Simulation summary

NbTiSr2O6 [P4/mmm, no. 123], -3% uniaxial strain along [100]
functional: SevenNet-0 (machine-learned potential)
strain energy per atom: 10.29 meV per atom
uniaxial normal stress (compression negative): -8.766 GPa

Al6PAs3Sb2 [P3m1, no. 156]
functional: DFT-PBE
bulk modulus B: 74 GPa

1T-TiS2 [P-3m1], -1% biaxial strain in the (0001) plane
functional: GFN1-xTB (tight binding)
remark: doubtful: it relaxed to a cell whose proportions differ from the given one's by over 8%
lowest ω_opt(Γ) (< 0 if imaginary): 229.7 1/cm

NiTiGeSi [Pmn2_1, no. 31]
functional: LAK
remark: doubtful: it includes the strain energy of another functional's geometry
ΔE_f: -0.26 eV atom⁻¹